With LAK on r2SCAN geometries, we obtain for an O atom (bonded to 2 In and 2 Ga; 2.52 Å from the defect) at an O vacancy holding two H (charge 0; as two H on metals; the missing O was bonded to 1 In and 2 Ga; nearest metals Ga at 2.0 Å, Ga at 2.2 Å, In at 2.7 Å, In at 3.4 Å and In at 3.6 Å) in amorphous mixed oxide of indium, gallium and zinc in the atomic proportions 3:1:1 (remark: such values missed their lab check; a learned potential made the glass; the sign means little, as η is near 1) a C_Q (e²qQ/h) of ¹⁷O of 2.57 MHz.

Calculations on an O atom (neighbours Ga at 1.90 Å (which has 4 O), Zn at 2.10 Å (4 O), In at 2.22 Å (5 O), In at 2.26 Å (6 O); 2.76 Å from the defect) at an O vacancy (charge +2; the missing O was bonded to 2 In, 1 Ga and 1 Zn; nearest metals Zn at 2.2 Å, In at 2.3 Å, In at 2.3 Å, Ga at 2.9 Å and Ga at 3.2 Å) in amorphous In-Ga-Zn oxide (In:Ga:Zn = 1:3:2) with r2SCAN (remark: such values missed their lab check; a learned potential made the glass) yield a C_Q (e²qQ/h) of ¹⁷O of 3.73 MHz and an EFG tensor asymmetry of 0.51.